{"compound": "Se10 Sn3 W2", "space_group": "C2/m", "method": "rev-vdW-DF2", "formation enthalpy [eV/atom]": -0.28}
{"compound": "Fe5 Sc1", "space_group": "P6/mmm", "system": "under +3% shear between [1-100] and [11-20]", "method": "r2SCAN", "net magnetic moment μ [μ_B/atom]": 1.97}
{"compound": "Co2Pt2Cu3", "space_group": "I4mm", "method": "PET-OMat-S (machine-learned potential)", "c44 [GPa]": 105.3, "Voigt-Reuss-Hill Poisson ratio ν_VRH": 0.313, "polycrystalline P-wave velocity [km s⁻¹]": 4.524, "polycrystalline transverse sound velocity [km s⁻¹]": 2.362, "elastic Debye temperature θD [K]": 336.4}
{"compound": "In1 O3 Sn1", "space_group": "P-31m", "system": "under biaxial strain of -2.4% in the (0001) plane, other dimensions fixed", "method": "HSE06", "strong-absorption onset (α = 10 μm⁻¹) [eV]": 4.038, "reflectance R at λ = 589 nm [%]": 10.86, "real part of the complex refractive index at 589 nm": 1.983, "589 nm extinction coefficient": 0.000, "real part of the complex refractive index at 193 nm": 1.816, "193 nm extinction coefficient": 0.890}
{"compound": "Ni1 Pt5", "space_group": "P4/mmm", "method": "RPA@PBEsol", "remark": "doubtful: it includes the strain energy of another functional's geometry", "formation enthalpy [eV/atom]": -0.05}
{"compound": "As1 Bi1 S3 Se2 Sn2", "space_group": "Cm", "method": "r2SCAN", "formation enthalpy [eV/atom]": -0.29}
{"compound": "Mo3 Nb1 S7 Se1", "space_group": "Cm", "method": "r2SCAN+SOC", "remark": "doubtful: it includes the strain energy of another functional's geometry", "formation enthalpy [eV/atom]": -1.01}
{"compound": "S5 Se2 Te1 Zr4", "space_group": "P3m1", "system": "pressure: 6 GPa", "method": "HSE06+D3(BJ)", "remark": "doubtful: the average over energy may be far from the value at the Fermi level itself, and can even change the other way", "near-Fermi-level density of states (DOS, window half-width ≈ 0.4 eV) [states/eV per atom]": 0.226}
{"compound": "Pd1 Pt7", "space_group": "Fm-3m", "method": "TM", "formation enthalpy [eV/atom]": -0.01}
{"compound": "Au1 Ru5", "space_group": "P4/mmm", "method": "PET-OMat-S (machine-learned potential)", "polycrystalline shear modulus in the Voigt-Reuss-Hill approximation [GPa]": 118.9, "VRH-averaged elastic modulus E [GPa]": 306.5, "c11 [GPa]": 456.0, "c12 [GPa]": 99.32, "c13 [GPa]": 184.6, "c33 [GPa]": 331.4}
{"compound": "Ti6O", "space_group": "P-31c", "system": "+2.4% biaxial strain in the (10-10) plane", "method": "PBEsol+DMFT", "calculated E_gap [eV]": 0.00}
{"compound": "HfSnSe4", "space_group": "P-3m1", "system": "+2% biaxial strain in the (0001) plane, other dimensions held", "method": "optB88-vdW", "elastic strain energy [meV atom⁻¹]": 8.551, "mean biaxial stress (tension positive) [GPa]": 2.448}